DFT results

Within r2SCAN, CsSr(CO3)2 (C2/c) is found to have a C–O nearest-neighbor distance of 1.27 Å, a Sr–O nearest-neighbor distance of 2.52 Å and a Cs–O nearest-neighbor distance of 3.06 Å. BiFe6Y12 (Im-3, #204) was studied in r2SCAN, where its minimum Fe–Fe interatomic distance equals 2.17 Å, its Y–Fe nearest-neighbor distance equals 2.75 Å and its Y–Bi nearest-neighbor distance equals 3.53 Å. Within r2SCAN, RuNiMg4La2 (Amm2, #38) is found to have a Mg–Ni nearest-neighbor distance of 2.73 Å, a La–Ru nearest-neighbor distance of 2.75 Å, a Mg–Ru nearest-neighbor distance of 2.79 Å and a La–Ni nearest-neighbor distance of 2.87 Å. Within r2SCAN, HgCuAgF6 (P42nm, #102) is found to have a Cu–F nearest-neighbor distance of 1.91 Å, a Hg–F nearest-neighbor distance of 2.24 Å and an Ag–F nearest-neighbor distance of 2.25 Å. Hf2Be17 (P63/mmc) was studied in r2SCAN, where its minimum Be–Be interatomic distance equals 2.10 Å and its Hf–Be nearest-neighbor distance equals 2.59 Å. C15H16N2OS (P21) was studied in r2SCAN+rVV10, where its C–H nearest-neighbor distance equals 1.08 Å, its C–O nearest-neighbor distance equals 1.20 Å, its C–N nearest-neighbor distance equals 1.27 Å, its minimum C–C interatomic distance equals 1.35 Å and its C–S nearest-neighbor distance equals 1.80 Å. Within r2SCAN, Fe3Ir8 (C2/m) is found to have a Fe–Ir nearest-neighbor distance of 2.66 Å and a minimum Ir–Ir interatomic distance of 2.67 Å. Within r2SCAN, In2ZnZr (P4/mmm, #123) is found to have a Zn–In nearest-neighbor distance of 3.04 Å and a Zr–In nearest-neighbor distance of 3.04 Å. VCd2Tl3F9 (P-3m1, #164) was studied in r2SCAN+U, where its V–F nearest-neighbor distance equals 2.08 Å, its Cd–F nearest-neighbor distance equals 2.21 Å and its Tl–F nearest-neighbor distance equals 3.05 Å. Within r2SCAN, Zr6NiP2 (P-62m) is found to have a Zr–Ni nearest-neighbor distance of 2.58 Å and a Zr–P nearest-neighbor distance of 2.80 Å. Within r2SCAN, Ag2Ni7Ca3 (R-3m, #166) is found to have a minimum Ni–Ni interatomic distance of 2.46 Å, a Ni–Ag nearest-neighbor distance of 2.63 Å, a Ca–Ni nearest-neighbor distance of 2.86 Å and a Ca–Ag nearest-neighbor distance of 2.93 Å. Zn20Cu2Zr (Fd-3m, #227) was studied in r2SCAN, where its Cu–Zn nearest-neighbor distance equals 2.44 Å, its minimum Zn–Zn interatomic distance equals 2.51 Å and its Zr–Zn nearest-neighbor distance equals 2.99 Å. C13H12Br2N4OZn (P-1, #2) was studied in r2SCAN+rVV10, where its N–H nearest-neighbor distance equals 1.03 Å, its C–H nearest-neighbor distance equals 1.08 Å, its C–O nearest-neighbor distance equals 1.26 Å, its C–N nearest-neighbor distance equals 1.30 Å, its minimum C–C interatomic distance equals 1.37 Å and its Zn–N nearest-neighbor distance equals 2.03 Å. C5H5N2NaO4 (P-1) was studied in r2SCAN+rVV10, where its O–H nearest-neighbor distance equals 0.97 Å, its C–H nearest-neighbor distance equals 1.08 Å, its C–N nearest-neighbor distance equals 1.16 Å, its O–N nearest-neighbor distance equals 1.24 Å, its C–O nearest-neighbor distance equals 1.25 Å and its Na–O nearest-neighbor distance equals 2.37 Å. NaGdN4H8 (C2/c, #15) was studied in r2SCAN, where its N–H nearest-neighbor distance equals 1.02 Å, its Gd–N nearest-neighbor distance equals 2.38 Å and its Na–N nearest-neighbor distance equals 2.50 Å. Within r2SCAN, Ir5TiMg2Si2 (P4/mbm, #127) is found to have an Ir–Si nearest-neighbor distance of 2.36 Å, a Ti–Ir nearest-neighbor distance of 2.65 Å and a Mg–Si nearest-neighbor distance of 2.67 Å. Fe2B7 (Pbam, #55) was studied in r2SCAN, where its minimum B–B interatomic distance equals 1.62 Å and its Fe–B nearest-neighbor distance equals 1.93 Å. Ir2W (Cmcm, #63) was studied in r2SCAN, where its minimum Ir–Ir interatomic distance equals 2.70 Å and its W–Ir nearest-neighbor distance equals 2.72 Å. Within r2SCAN, RhMnYSi2 (I-4m2, #119) is found to have a minimum Si–Si interatomic distance of 2.39 Å, a Mn–Si nearest-neighbor distance of 2.43 Å, a Rh–Si nearest-neighbor distance of 2.43 Å and an Y–Si nearest-neighbor distance of 3.05 Å. U2CeTl2Se6 (C2/m, #12) was studied in r2SCAN+rVV10, where its U–Se nearest-neighbor distance equals 2.88 Å, its Ce–Se nearest-neighbor distance equals 2.98 Å and its Tl–Se nearest-neighbor distance equals 3.28 Å. SnAuAg6 (Pmm2, #25) was studied in r2SCAN, where its minimum Ag–Ag interatomic distance equals 2.89 Å, its Ag–Au nearest-neighbor distance equals 2.90 Å and its Ag–Sn nearest-neighbor distance equals 2.94 Å. Within r2SCAN, Al5Zn12Y2 (R-3m, #166) is found to have a minimum Zn–Zn interatomic distance of 2.54 Å, a Zn–Al nearest-neighbor distance of 2.58 Å, a minimum Al–Al interatomic distance of 2.61 Å and an Y–Al nearest-neighbor distance of 3.08 Å. NbCs2TeS2 (C2/m, #12) was studied in r2SCAN+rVV10, where its Nb–S nearest-neighbor distance equals 2.27 Å, its Nb–Te nearest-neighbor distance equals 2.63 Å and its Cs–S nearest-neighbor distance equals 3.49 Å. Within r2SCAN, BiYRa2O6 (Fm-3m, #225) is found to have a Bi–O nearest-neighbor distance of 2.11 Å, an Y–O nearest-neighbor distance of 2.24 Å and a Ra–O nearest-neighbor distance of 3.07 Å. PdTi2HfN (P4/mmm, #123) was studied in r2SCAN, where its Ti–N nearest-neighbor distance equals 2.05 Å, its Hf–N nearest-neighbor distance equals 2.18 Å and its Hf–Pd nearest-neighbor distance equals 2.90 Å. Within r2SCAN+U+rVV10, AuFeNaI5 (C2/c, #15) is found to have a Fe–I nearest-neighbor distance of 2.54 Å, an Au–I nearest-neighbor distance of 2.58 Å and a Na–I nearest-neighbor distance of 3.18 Å. Within r2SCAN, ScO6P (P21/c, #14) is found to have a minimum O–O interatomic distance of 1.20 Å, a P–O nearest-neighbor distance of 1.53 Å and a Sc–O nearest-neighbor distance of 1.95 Å. Ni8Al2Sn (C2/m) was studied in r2SCAN, where its minimum Ni–Ni interatomic distance equals 2.39 Å, its Ni–Al nearest-neighbor distance equals 2.42 Å and its Ni–Sn nearest-neighbor distance equals 2.53 Å. LaCa2NaO4 (P2/m, #10) was studied in r2SCAN, where its Ca–O nearest-neighbor distance equals 2.36 Å, its La–O nearest-neighbor distance equals 2.39 Å and its Na–O nearest-neighbor distance equals 2.44 Å. Within r2SCAN, Rh3RuLa2Si4 (P-4m2, #115) is found to have a Rh–Si nearest-neighbor distance of 2.38 Å, a Ru–Si nearest-neighbor distance of 2.38 Å and a La–Si nearest-neighbor distance of 3.24 Å. Within r2SCAN, ZnCu15 (P4/mmm, #123) is found to have a minimum Cu–Cu interatomic distance of 2.52 Å and a Cu–Zn nearest-neighbor distance of 2.54 Å. TlCuZrF7 (Cmcm) was studied in r2SCAN, where its Cu–F nearest-neighbor distance equals 1.94 Å, its Zr–F nearest-neighbor distance equals 2.02 Å and its Tl–F nearest-neighbor distance equals 2.82 Å.